{"formula": "ScMoFe4", "sg": "F-43m", "xc": "r2SCAN meta-GGA", "Sc 3d electron count per atom (filled states)": 1.9, "normalized first moment of the occupied Sc 3d projected density of states about EF [eV]": -2.12, "Mo 4d electron count per atom (filled states)": 5.4, "normalized first moment of the occupied Mo 4d projected density of states about EF [eV]": -2.31, "Fe 3d electron count per atom (filled states)": 6.7, "normalized first moment of the occupied Fe 3d projected density of states about EF [eV]": -2.60}